Simulation summary

According to PBEsol, AlN (wurtzite) (film orientation (0001), biaxial strain ε = +3%) (remark: not checked against measurements) has a lattice parameter a of 3.206 Å and a c-axis lattice constant of 4.883 Å.

According to transition-state theory on r2SCAN+rVV10, the reaction HfCp(NMe2)3 → C11H22HfN3* + H* (by C-H scission; HfCp(NMe2)3 = (cyclopentadienyl)tris(dimethylamido)hafnium) at a full inhibitor layer of iodoethane (bound by EtI → C2H4* + I* + ½ H2; 2.7 per nm²) on bare W(110) (1.48 nm² cell, gas at 10 Pa) (remark: not checked against measurements; a product has no bond to the surface, and might desorb; an unconfirmed saddle; the inhibitors move aside, over an unknown barrier; with estimated vibrations) has a log10(k_−1/s⁻¹) for the reverse step at 250 °C of 8.6.

At the r2SCAN+rVV10 level, GaCl3 adsorbed on Si(100)-(2×1), with one OH and one H on each dimer, and every OH on the same side of the row (coverage 0.85 per nm², intact) (remark: some Bader basins are ill defined) shows a net Bader charge of the adsorbate of -0.09 e.

According to r2SCAN, an O atom (bonded to 2 In and 1 Ga; 2.98 Å from the defect) at an O vacancy holding one H (charge +1; as H on metal; the missing O was bonded to 2 In and 2 Zn; nearest metals In at 2.2 Å, Zn at 2.3 Å, Zn at 3.2 Å, In at 3.3 Å and Ga at 3.5 Å) in amorphous InGaZnO4 of low density (5.24 g/cm³) (remark: such values missed their lab check; a learned potential made the glass; includes a lasting rearrangement of the glass) has a C_Q(¹⁷O) of 5.43 MHz and a quadrupole asymmetry parameter η of 0.19.

According to HSE06 on r2SCAN+rVV10 geometries, a rutile TiO₂ supercell (8 formula units) with 4 Sn substituting for Ti (single quasirandom supercell with Cm symmetry at zero stress) (remark: not checked against measurements) has a calculated VBM–CBM gap of 3.58 eV.

According to r2SCAN+rVV10, Zn,O-codoped wurtzite Al₀.₆₇Sc₀.₃₃N with 4.17% of the cation sites occupied by Zn and 4.17% of the anion sites by O (zero stress, one Al₃₀Sc₁₆Zn₂N₄₆O₂ special quasirandom structure (SQS)) (remark: the same calculation in HSE06 missed its lab check) has a calculated VBM–CBM gap (counting any defect levels) of 3.38 eV.

At the PBE0-D3(BJ)/SMD//B3LYP-D4 with no outer waters level, the aqueous conversion of [Ga(C2H3N3)(OH)(H2O)4]²⁺ (octahedral, singlet, ligand bound by 1 ring N, protonated at ring N) to [Ga(C2H3N3)(OH)(H2O)3]²⁺ (trigonal bipyramidal, singlet, ligand bound by 1 ring N, protonated at ring N) (balanced by liquid water; ligand, in any protonation state: 1,2,3-triazole) (remark: not checked against measurements) shows a standard Gibbs energy change at 25 °C of 12.8 kJ mol⁻¹.

At the ωB97M(2)//PBE0-D3(BJ) level, the gas-phase reaction Ti(N(CH3)2)3Cp → Ti(N(CH3)2)3 + Cp (remark: not checked against measurements) shows an enthalpy change for the reaction at 298 K of 364.1 kJ mol⁻¹.

At the transition-state theory on r2SCAN+rVV10 level, the reaction Hf(MeCp)2Me(OMe) → Hf(MeCp)2(OMe)* + Me* (Hf(MeCp)2Me(OMe) = methoxo(methyl)bis(methylcyclopentadienyl)hafnium) at a full inhibitor layer of acetic acid (bound by AcOH → C2H3O2* + ½ H2; 7.6 per nm²), less one molecule per cell, on pristine Ru(0001) (1.57 nm² slab cell, gas phase at 10 Pa) (remark: not checked against measurements; a surface atom is drawn up, over an unknown barrier; from a constrained structure, not a true saddle; the final products' energy is unknown; the inhibitors move aside, over an unknown barrier; with estimated vibrations) shows a log10 of the net rate per site in s⁻¹ at 150 °C, ignoring competing reactions of -49.7, a log10 of the net rate per site in s⁻¹ at 250 °C, ignoring competing reactions of -41.1 and a log10 of the net rate per site in s⁻¹ at 350 °C, ignoring competing reactions of -35.2.

At the HSE06 on r2SCAN+rVV10 geometries level, Al-for-Hf substitution at the (010)-plane 180° ferroelectric domain wall in o-phase (Pca2_1) Hf₀.₅Zr₀.₅O₂ (with the tetragonal pattern reversed and the polar layers in register, which is locally Pbca, cations ordered in planes that alternate along c, at +1% biaxial strain across the polar axis, charge -1, defect at (0, 0, 0) of the non-polar parent's cell, one defect per 53 Å² of wall) (remark: not checked against measurements; uncorrected for its images' field, which can attract the wall) shows a binding energy between defect and domain wall, E_b > 0 for attraction of 0.001 eV and a magnitude of the defect energy difference between the two domains of 0.001 eV.

According to binary-encounter-Bethe (BEB) theory on Hartree-Fock orbitals with an ωB97M-V threshold, gaseous PbMe (name: methyllead) (remark: not checked against measurements; too low, as an outer core shell is left out) has a maximum total electron-impact ionization cross section of 8.28 Å² and an E(σ_max) for electron-impact ionization of 52 eV.

At the r2SCAN+rVV10//rev-vdW-DF2 level, an adlayer of CH3CH(CH3)O on N/Ti-terminated TiN(100) (1.07 nm² cell) (remark: not checked against measurements; a forced packing, past saturation) shows an adlayer formation energy per adsorbate at 7.5 nm⁻², from CH₄(g), H₂O(g) and H₂(g) of 2.02 eV.